DFT results

compound & space group & method & ΔH$_f$ [eV atom⁻¹] \\
\hline
Ga$_2$Co$_3$ & P4/mmm, #123 & PBEsol & -0.24 \\